Simulation summary

crystal, case, method, remark, thermodynamic transition level ε(0/-2) relative to the 4H-SiC valence band maximum [eV]
near-interfacial C_i defect in the SiO2-on-4H-SiC(11-20) structure, "0.9 Å into the 4H-SiC from interface 1, bonded to 1 C + 2 Si at charge +2, bonded to 1 C + 3 Si at charge -2", TASK, one site in one model; one charge is only metastable; a lower state of another sort isn't counted; the defect moves or rebonds away from this site; not converged with the cell's size; the same calculation in HSE06 missed its lab check, 3.18